Simulation summary

crystal & space group & case & theory & remark & strain along the (001) plane normal [%] \\
\hline
KAu$_{2}$P & I$\bar{4}$2d, No. 122 & (001)-plane biaxial strain: -1.5% & r2SCAN & - & 1.089 \\
LiCo2SbSe4 & I-42m & -1% biaxial strain in the (001) plane & r2SCAN & - & 1.334 \\
Nb$_{5}$Ru & P4/mmm, No. 123 & (001)-plane biaxial strain: -1% & r2SCAN & - & 0.900 \\
sigma-Ta$_{2}$Al & - & (001)-plane biaxial strain: -1.2% & r2SCAN & - & 0.829 \\
UFe2P2 & P4/nmm & (001) plane strained biaxially by +1.5% & PBEsol & - & -1.292 \\
NbSiSe & P4/nmm, No. 129 & (001)-plane biaxial strain: +0.8% & r2SCAN+D3(BJ) & - & -0.826 \\
Hf$_{5}$Bi$_{4}$ & I4/m, No. 87 & (001)-plane biaxial strain: -0.8% & r2SCAN & - & 0.819 \\
Mg$_{2}$Hg$_{2}$ZnTe$_{5}$ & I$\bar{4}$m2, No. 119 & (001)-plane biaxial strain: +2% & r2SCAN & - & -2.672 \\
L12 VPd$_{3}$ & - & (001)-plane biaxial strain: +1% & r2SCAN & doubtful: the run may have ended in a false, metastable or unconverged electronic or spin state & -1.243 \\
Nb$_{5}$W$_{4}$ & I4/mmm, No. 139 & (001)-plane biaxial strain: -1.5% & r2SCAN & - & 1.557 \\
K2NiF4-type La$_{2}$NiO$_{4}$ & - & (001)-plane biaxial strain: -1% & r2SCAN & - & 0.811 \\
Zr2Ta3NbN2 & P4mm & +0.8% biaxial strain in the (001) plane & r2SCAN & - & -0.699 \\